Simulation summary

Crystal, Space group, Case, Method, Remark, Result
low-density a-InGaZnO4 model with ρ = 5.24 g·cm⁻³, -, "O atom (bonded to 3 In and 1 Ga; 3.06 Å from the defect) at interstitial H (charge +1; as a hydroxyl; nearest metals Zn at 2.4 Å, Zn at 2.4 Å, In at 2.7 Å, In at 2.7 Å and In at 2.7 Å)", LAK on r2SCAN geometries, such values missed their lab check; a learned potential made the glass, quadrupole coupling C_Q of ¹⁷O -2.20 MHz
cyclo[C(CHCH)CHCHCHCHCH]* + O* → cyclo[C(CHC)CHCHCHCHCH]* + OH* on Ru(0001), -, -, rev-vdW-DF2, not checked against measurements, reaction energy (each species adsorbed separately) 0.47 eV
In-Ga-O in the amorphous phase (In:Ga at. ratio 1:5), -, "Ga atom (bonded to 5 O and 1 H; to 5 O without the defect; 2.03 Å from the defect) at interstitial H (charge -1; as H on metal; nearest metals Ga at 1.6 Å, Ga at 2.0 Å, Ga at 2.4 Å, In at 3.1 Å and Ga at 3.2 Å)", r²SCAN, "such values missed their lab check; a learned potential made the glass; usually not the lowest form at this charge; the sign means little, as η is near 1", quadrupole coupling C_Q of ⁷¹Ga 12.5 MHz; field-gradient asymmetry η 0.93
the reaction AlClI2* → AlI2* + Cl* on Al-terminated γ-TiAl(110), -, -, rev-vdW-DF2, this method puts whole depositions too far uphill, reaction energy (each species adsorbed separately) 0.09 eV
baddeleyite (zirconia), -, "pair made of C incorporated on the O sublattice and Si incorporated on the Zr sublattice (C_O–Si_Zr), charge +4, at a 3-fold site of O, C1 symmetry, local vibrational mode: the highest of 3, mainly a stretch of O-C", r²SCAN, "its lab check passed, but had no case like this", harmonic wavenumber 1524 cm-1; harmonic wavenumber (¹³C in place of ¹²C at the defect's C) 1487 cm-1; harmonic wavenumber (¹⁸O in place of ¹⁶O at an O 1.26 Å from the defect's C) 1493 cm-1
amorphous In-Ga-Zn oxide (In:Ga:Zn = 3:1:1), -, "O atom (bonded to 4 In; 3.54 Å from the defect) at an O vacancy holding two H (charge 0; as two H on metals; the missing O was bonded to 3 In; nearest metals In at 2.0 Å, In at 2.2 Å, In at 2.5 Å, Zn at 2.6 Å and In at 3.6 Å)", HSE06 on r2SCAN geometries, "such values missed their lab check; a learned potential made the glass; the sign means little, as η is near 1", quadrupole coupling C_Q of ¹⁷O -2.51 MHz
monoclinic HfO2, P21/c, "interstitial F next to interstitial H, in its lowest form at each charge", r²SCAN, not checked against measurements, transition level above valence band (+1/0) 0.33 eV; pressure coefficient of the transition level's height above the valence band (+1/0) 24 meV/GPa; pressure coefficient of the transition level's depth below the conduction band (+1/0) -19 meV/GPa
Cl-terminated Si(001)-(2×1), -, "reaction GeCl2(g) + Cl* → GeCl3* (insertion in a surface bond) at a surface Si atom, 2.36 nm² cell", r2SCAN+rVV10, "its k-points omit Γ, so the gap may be too wide", "highest occupied level of the slab (before the step, relative to vacuum) -6.37 eV; lowest unoccupied level of the slab (before the step, relative to vacuum) -4.53 eV"
gas-phase silylation SiH2Cl2 + SiH2Cl2 → SiH2ClSiHCl2 + HCl, -, -, CCSD(T)//ωB97X-D3(BJ), not checked against measurements, reaction enthalpy at 298 K 99.3 kJ/mol
the gas-phase dissociative ionization e⁻ + AlFCl → AlCl + F⁺ + 2 e⁻, -, -, PBE0-D3(BJ)//ωB97X-D3(BJ), not checked against measurements, thermochemical threshold energy at 0 K 22.03 eV
Pt-for-S substitution in a freestanding 2H-phase MoS2 monolayer, -, -, r2SCAN+rVV10, "a lower bound, as the guest's own compounds aren't counted; not checked against measurements", "formation energy when neutral (Mo-rich, with Pt from fcc Pt) 1.89 eV; formation energy when neutral (S-rich, with Pt from fcc Pt) 3.28 eV"
Ca2Cu, Pnma, "r2SCAN structure, axes b < a < c", r2SCAN + Boltzmann transport with a constant mean free path, "not checked against measurements; without dispersion, so weakly bound layers or chains may lie too far apart", "transverse orbital magnetoresistance Δρ/ρ (averaged over three axes, with field times mean free path at 100 T nm) 4.7 %; transverse orbital magnetoresistance Δρ/ρ (averaged over three axes, with field times mean free path at 1000 T nm) 96 %; longitudinal orbital magnetoresistance Δρ/ρ (averaged over three axes, with field times mean free path at 100 T nm) 1.9 %; longitudinal orbital magnetoresistance Δρ/ρ (averaged over three axes, with field times mean free path at 1000 T nm) 33 %"
gas-phase dissociative ionization e⁻ + GeH(vinyl) → GeH + C2H3⁺ + 2 e⁻, -, -, r2SCAN-D4//ωB97X-D3(BJ), not checked against measurements, thermochemical threshold energy at 0 K 11.73 eV
CuAu-I ordered InGaAs2, -, "migration of the Mg interstitial, an ordered alloy, path: the lowest for long-range travel within one plane, charge +2", r²SCAN, a rival form or path lies close; not checked against measurements, lowest principal value of the saddle's elastic dipole less the ground state's orientation average (positive if it expands the crystal) -1.1 eV; middle principal value of the saddle's elastic dipole less the ground state's orientation average (positive if it expands the crystal) 2.0 eV; highest principal value of the saddle's elastic dipole less the ground state's orientation average (positive if it expands the crystal) 3.1 eV
amorphous SiO2 on amorphous InGaZnO4, -, "O vacancy with added 2 H (charge +4; 0.8 Å into the amorphous SiO2 from the interface; nearest its centre are H at 1.4 Å, H at 1.6 Å and O at 1.8 Å) in a stack", PBEsol on HSE06 geometries, atoms' shifts narrowly missed their lab check; one small model of the interface; includes a wider rearrangement of the stack; the passivant doesn't stay bonded at the defect, "initial-state O 1s binding-energy shift caused by the defect (one atom 3.5 Å from the defect's centre) 0.80 eV; initial-state Ga 2p binding-energy shift caused by the defect (one atom 3.6 Å from the defect's centre) 0.81 eV; initial-state In 3d binding-energy shift caused by the defect (one atom 3.8 Å from the defect's centre, the lower in value of 2 sorts there) 0.92 eV; initial-state In 3d binding-energy shift caused by the defect (one atom 3.8 Å from the defect's centre, the higher in value of 2 sorts there) 2.32 eV; initial-state O 1s binding-energy shift caused by the defect (one atom 3.8 Å from the defect's centre, the lower in value of 2 sorts there) 0.94 eV; initial-state O 1s binding-energy shift caused by the defect (one atom 3.8 Å from the defect's centre, the higher in value of 2 sorts there) 1.11 eV"
amorphous SiO2 film surface with an areal OH density of 4.1/nm², -, "reaction Ru(tmm)(CO)3 → Ru(tmm)(CO)2* + CO (Ru(tmm)(CO)3 = tricarbonyl(trimethylenemethane)ruthenium) at a full inhibitor layer of 2,2,6,6-tetramethyl-3,5-heptanedione (enol) (bound by Hthd + OH* → C11H19O2* + H2O; 1.4 per nm²), 1.45 nm² cell, gas at 10 Pa", transition-state theory on optB88-vdW//r2SCAN+rVV10, not checked against measurements; an unconfirmed saddle; one patch of a glass that a learned potential made; the reference layer relaxed to a lower form; the slab has a lower form; with estimated vibrations, Arrhenius activation energy of the reaction from the adsorbed state (250 °C) 2.13 eV; log10 of the rate constant of the reaction from the adsorbed state in s⁻¹ (250 °C) -8.6; log10 of the reverse rate constant in s⁻¹ (250 °C) 7.9; log10 of the reaction probability per collision (250 °C) -20.0
"H-transfer step from adsorbed CH3CH2CH3 to the Rh(111) surface, CH3CH2CH3* → CH3CH2CH2* + H*", -, -, RPBE//rev-vdW-DF2, not checked against measurements, reaction energy (each species adsorbed separately) 0.50 eV
W, Im-3m, Ti on W's site, optB86b-vdW on r2SCAN geometries, not checked against measurements, solution energy (against bulk Ti) -0.88 eV
gaseous HfH4, -, name: hafnium tetrahydride, ωB97M-V//ωB97X-D3(BJ), not checked against measurements, vertical ionization energy 11.00 eV; adiabatic ionization energy (the cation is rearranged) 8.96 eV; vertical electron affinity 0.31 eV; adiabatic electron affinity 0.50 eV; anion vertical detachment energy 0.90 eV
adsorbed Si3H8 + adsorbed Br → adsorbed SiH3SiH2SiH2 + adsorbed HBr on Si-terminated TaSi2(10-12), -, -, RPBE//rev-vdW-DF2, not checked against measurements, reaction energy (each species adsorbed separately) 0.57 eV
complexation equilibrium [Zn(H2O)6]²⁺ + C8H4O4²⁻ ⇌ [Zn(C8H4O4)(H2O)5] + H2O in water, -, "ligand, in any protonation state: phthalate", PBE0-D3(BJ)/SMD//B3LYP-D4 with 12 explicit outer waters, the same calculation in ωB97M-V/SMD missed its lab check; the method's mean absolute error on like measurements is 2.2 log units, log10 of the binding constant at 25 °C 4.8
Ba2ZrO4 in the Ruddlesden-Popper structure, -, "(001) film at +2% biaxial strain, space group P42/ncm, the ideal Ruddlesden-Popper cell's axes a ≤ b, single domain at 0 K and fixed strain", DFT-LDA, not checked against measurements, mean static permittivity 39.7; static permittivity normal to the film 17.7; static permittivity along a 50.7; static permittivity along b 50.7; static permittivity along c 17.7
bixbyite In2O3, Ia-3, "Sc on In's site, on the In site with 6 O neighbours at a mean 2.19 Å, net spin 1 μB at charge +1 and 0 μB at charge 0", HISS, from an extrapolated curve; such values missed their lab check, "relaxation energy (charge +1, from the geometry of charge 0) 1.09 eV; Huang Rhys factor (charge +1, from the geometry of charge 0) 34"
H2O2 adsorbed on bare Ti(0001), -, "coverage 0.84 per nm², reacted: split into 2 × OH (on Ti), 1 O-O bond opened", r2SCAN+rVV10, the slab's magnetism is unchecked; the slab's magnetism is probably much exaggerated, shortest bond from adsorbate O to surface Ti 2.08 Å